DFT results

r2SCAN+rVV10 gives polar o-ZrO$_2$ with 6.25% of the cations replaced by Ge ((001) film at -3% biaxial strain, one quasi-random Zr30Ge2O64 cell, single domain, axis 1 the long one and 3 along the polarization as counted from fluorite) (remark: not checked against measurements) an elastic stiffness coefficient c11 (Voigt notation) of 435 GPa, an elastic stiffness coefficient c22 (Voigt notation) of 380 GPa, an elastic stiffness coefficient c33 (Voigt notation) of 421 GPa, an elastic stiffness coefficient c23 (Voigt notation) of 156 GPa, an elastic stiffness coefficient c13 (Voigt notation) of 135 GPa and an elastic stiffness coefficient c12 (Voigt notation) of 199 GPa. RPBE//r2SCAN+rVV10 gives the reaction C2H5S* → C2H5* + S* at a full inhibitor layer of diethyl sulfide (bound by Et2S → C2H5S* + C2H5*; 2.7 per nm²) on clean W(110) (1.48 nm² cell) (remark: r2SCAN+rVV10 missed its lab check on layers' densities and losses) an activation energy E$_a$ of 0.44 eV. r2SCAN + Boltzmann transport with electron-phonon scattering predicts that trigonal Ag$_3$O (P$\bar{3}$1m, trigonal) (remark: this method missed its lab check on Hall coefficients for a constant mean free path; it has a gap, or nearly one, in some functional, so may be no metal) has an ordinary R$_H$ (B ∥ a, B → 0, 295 K) of -43.4 ×10⁻¹⁰ m³/C, a normal Hall coefficient at 295 K in a weak magnetic field parallel to c (negative for n-type conduction) of -1.99 ×10⁻¹⁰ m³/C, a directional mean of the ordinary Hall coefficient for ω$_{cτ}$ ≪ 1 at 295 K (R$_H$ < 0 for electrons) of -29.6 ×10⁻¹⁰ m³/C and a Hall mobility μ$_H$ limited by electron-phonon scattering (T = 295 K, from orientationally averaged quantities) of 52 cm²/Vs. DFT-r2SCAN gives polar o-Hf$_{0.5}$Zr$_{0.5}$O$_2$ with 6.25% of the cations replaced by Ce (clamped to the polar phase's (111) plane at +2% biaxial strain, in its own lowest orientation, one quasi-random Hf15Zr15Ce2O64 cell) (remark: not checked against measurements) a shortest pseudocubic lattice parameter of 5.125 Å, an intermediate-length cell edge in the pseudocubic setting of 5.140 Å and a longest pseudocubic lattice constant of 5.333 Å. PBEsol on r2SCAN+rVV10 geometries predicts that Ba-substituted perovskite SrTiO$_3$ (3 Ba on Sr sites per 4 formula units) (lowest arrangement found, (111) film at 0% biaxial strain, space group Pm, pseudocubic axes a ≤ b ≤ c) (remark: this method missed its lab check; for one orientation of the dopants) has a clamped-ion permittivity ε$_∞$,a of 6.07, an ε$_∞$ (E ∥ b) of 5.97 and an ε$_∞$ (E ∥ c) of 5.97. r2SCAN+rVV10//rev-vdW-DF2 gives cyclo[CH(SiCl$_2$)CHCHCHCH]* -> cyclo[CH(SiCl)CHCHCHCH]* + Cl* on Si-terminated TaSi$_2$(10$\bar{1}$2) (remark: the same calculation in rev-vdW-DF2 missed its lab check) an E$_{TS}$ − E$_{IS}$, with the adsorbed reactant as initial state of 0.34 eV. harmonic transition-state theory on optB88-vdW//rev-vdW-DF2 gives the reaction CHCHCHC* → CCHCHC* + H* on Mo(110) (remark: the same calculation in rev-vdW-DF2 missed its lab check on barriers) a log10 of the forward rate coefficient in s⁻¹ at 200 °C of 7.0, a log10 of the forward rate coefficient in s⁻¹ at 300 °C of 8.1, a log10 of the forward rate coefficient in s⁻¹ at 400 °C of 8.9 and a log10 of the reverse rate constant in s⁻¹ at 300 °C, per site at unit coverages of 4.6. DFT-r2SCAN predicts that N_O in a-InGaZnO$_4$ (at an O site originally bonded to Zn at 1.91 Å, In at 2.09 Å, In at 2.18 Å, In at 2.27 Å, Fermi level at the conduction band minimum, against ½N2 and ½O2) (remark: a learned potential made the glass; not checked against measurements, and a related check on crystals missed; one site in one model) has an energy of formation for charge state -1 of 3.92 eV. DFT-r2SCAN predicts that an O atom (bonded to 2 In and 1 Ga; 3.78 Å from the defect) at an O vacancy holding one H (charge +1; as H on metal; the missing O was bonded to 2 In and 2 Zn; nearest metals Zn at 1.9 Å, In at 2.1 Å, In at 2.9 Å, Zn at 3.1 Å and Ga at 3.1 Å) in non-crystalline In–Ga–Zn oxide with [In]:[Ga]:[Zn] = 3:1:2 (remark: such values missed their lab check; a learned potential made the glass) has a NQCC C_Q for ¹⁷O of 5.44 MHz and an asymmetry parameter η of the electric field gradient tensor of 0.17. harmonic transition-state theory on optB88-vdW//rev-vdW-DF2 predicts that the reaction Ti(cyclo[CCHCHCHCH])* → Ti* + cyclo[CCHCHCHCH]* on Si-terminated TiSi(210) (axes b < c < a) (remark: the same calculation in rev-vdW-DF2 missed its lab check on barriers) has a log10 of the forward rate coefficient in s⁻¹ at 200 °C of -4.6, a log10 of the forward rate coefficient in s⁻¹ at 300 °C of -1.6, a log10 of the forward rate coefficient in s⁻¹ at 400 °C of 0.5 and a log10 of the reverse rate constant in s⁻¹ at 300 °C, per site at unit coverages of 9.3. HSE06-D3//r2SCAN+rVV10 gives 1,3-dimethylimidazol-2-ylidene adsorbed on hydroxylated monoclinic ZrO2(-111), with 4.5 bridging OH per nm² (coverage 0.75 per nm², intact) (remark: not checked against measurements; a bond of the surface opens) an E$_{ads}$ (negative for stable adsorption) of -1.71 eV. r2SCAN+rVV10 predicts that tetragonal (P42/nmc) HfO$_2$:Gd with Gd at a cation-site fraction of 6.25% and compensating V_O at an O-site fraction of 1.56% (clamped to the polar phase's (111) plane at +1% biaxial strain, in its own lowest orientation, one quasi-random Hf30Gd2O63 cell) (remark: the tetragonal cell is distorted, and is tetragonal only on average) has a calculated density of 10.339 g/cm³ and an ω$_{eff}$ of the polar phonons of 236 cm^-1. DFT-PBEsol gives Mn migration by the interstitial mechanism in 3C-SiC (F-43m) (path: the lowest for long-range travel, charge +2) (remark: not checked against measurements) a lowest eigenvalue of the saddle-point elastic dipole tensor relative to the orientation-averaged ground state (positive for lattice expansion) of -5.1 eV, an intermediate principal component of the activation elastic dipole, saddle point minus orientation-averaged ground state (positive if it expands the crystal) of 9.6 eV and a largest principal value of the saddle-point elastic dipole tensor relative to the orientationally averaged ground-state dipole tensor (positive for lattice expansion) of 9.6 eV. non-spin-polarized r2SCAN+rVV10//rev-vdW-DF2 in VASP gives Al(C$_2$H$_5$)F* decomposition to Al(C$_2$H$_5$)* + F* on RuAl(100) (remark: the same calculation in rev-vdW-DF2 missed its lab check; these minima needn't be the lowest) an E$_a$,fwd (from the adjacent pre-TS minimum) of 0.754 eV and a reverse activation energy relative to the adjacent product-side local minimum of 0.265 eV. DFT-PBEsol gives hexagonal Hf$_4$Al$_3$ (P6/mmm, hexagonal) (r2SCAN structure) a Fermi velocity averaged over the Fermi surface of 5.15 ×10⁵ m/s. LAK on r2SCAN geometries gives heavily doped Si (Fd-3m) with Sb substituting for 0.463% of the host atoms (2.3×10²⁰ cm⁻³) (periodic array of neutral dopants, at the undoped r2SCAN lattice, no spin-orbit coupling) (remark: not checked against measurements) a height of the Fermi level above the conduction band bottom for rigid-band doping of the pure crystal to the same free-electron density of 0.115 eV and a rigid-band DOS at E$_F$ of the host at the same n-type carrier concentration of 3.2e+21 per eV per cm³.